formula  symmetry  case  theory  remark  result
4H-SiC  P63mc  Mg on Si's site next to P on C's site, 4H polytype, charge -1, on the C site with 4 Si at 1.89 Å and the Si site with 4 C at 1.88 to 1.89 Å  DFT-r2SCAN  such values missed their lab check  C 1s ΔBE (initial state, defective minus perfect crystal, 2-atom average at 2.4 Å from the defect center) -1.67 eV; defect-induced change in the 1s binding energy of one carbon atom 2.5 Å from the center of the defect (initial-state model, relative to the perfect crystal) -1.62 eV; C 1s ΔBE (initial state, defective minus perfect crystal, 2-atom average at 3.4 Å from the defect center) -0.28 eV; defect-induced change in the 1s binding energy of one carbon atom 3.7 Å from the center of the defect (initial-state model, relative to the perfect crystal) -0.19 eV
cubic diamond (C)  -  defect pair of magnesium on a lattice site and aluminum on a lattice site, charge state -1  DFT-r2SCAN  such values missed their lab check; one k-point can split like atoms by about 0.3 eV  C 1s ΔBE (initial state, defective minus perfect crystal, 3-atom average at 1.7 Å from the defect center) -2.58 eV; initial-state C 1s core-level binding-energy shift relative to the perfect crystal, averaged over 3 atoms 2.6 Å from the defect center (3rd highest value among 3 site types at that distance) -3.30 eV; initial-state C 1s core-level binding-energy shift relative to the perfect crystal, averaged over 2 atoms 2.6 Å from the defect center (2nd highest value among 3 site types at that distance) -0.94 eV; average C 1s BE shift vs. the defect-free crystal in the initial-state approximation (3 atoms 2.6 Å from the defect centre, highest-valued of 3 groups at this distance) 0.21 eV; average initial-state C 1s core-level shift (CLS, binding-energy scale) from pristine bulk for 2 atoms in the shell 3.0 Å from the defect center, lower in value of the shell's 2 environments -1.11 eV; initial-state ΔEB(C 1s) w.r.t. perfect crystal (avg. of 3 atoms at r = 3.0 Å from defect center, higher-valued of 2 site types at this r) 0.27 eV